Simulation summary

Crystal & Space group & Theory & Remark & Result \\
\hline
Ca3AsBr3 & Pm-3m & r²SCAN & - & shear elastic modulus 26 GPa; Young's modulus (Y) 63 GPa \\
Zn$_{0.125}$Cd$_{0.875}$Se/Hg$_{0.625}$Zn$_{0.0625}$Cd$_{0.3125}$Se on Zn$_{0.25}$Cd$_{0.75}$Se(001) & - & HSE06 + SOC & - & conduction band offset of Hg$_{0.625}$Zn$_{0.0625}$Cd$_{0.3125}$Se with respect to Zn$_{0.125}$Cd$_{0.875}$Se -0.777 eV; valence band offset of Zn$_{0.125}$Cd$_{0.875}$Se with respect to Hg$_{0.625}$Zn$_{0.0625}$Cd$_{0.3125}$Se -0.365 eV; calculated bandgap of Zn$_{0.125}$Cd$_{0.875}$Se 1.44 eV; calculated bandgap of Hg$_{0.625}$Zn$_{0.0625}$Cd$_{0.3125}$Se 0.294 eV \\
3C-Ag(111)/fcc Cu(100) interface, fit 4 & - & r²SCAN+rVV10 & - & ideal work of separation 2.78 J/m2; shortest interatomic distance across the interface 2.58 Å; work function of Ag minus that of Cu -0.154 eV \\
I-42m V3S(110) on I-42d ZnSiAs2(110) & - & r²SCAN+rVV10 & this method failed a lab check: work of separation & ideal work of separation 2.03 J/m2 \\